Calculated properties

| crystal | symmetry | theory | result |
|---|---|---|---|
| Cd4SSe3 | Cm | MACE-MPA-0 (machine-learned potential) | formation energy per atom -0.64 eV per atom |
| Hf2SnS6 | P-3m1 | M06-SX | calculated band gap 2.13 eV |